## In-Ga-Zn oxide (amorphous, 4:1:1 metal atomic ratio), O atom (bonded to 2 In, 1 Ga and 1 Zn; 3.23 Å from the defect) at an O vacancy (charge 0; the missing O was bonded to 2 In and 1 Ga; nearest metals In at 1.3 Å, In at 1.9 Å, Ga at 2.6 Å, Zn at 3.1 Å and In at 3.9 Å)
HSE06 on r²SCAN geometries results
remark: such values missed their lab check; a learned potential made the glass
¹⁷O quadrupole coupling C_Q (eQV_zz/h): 2.76 MHz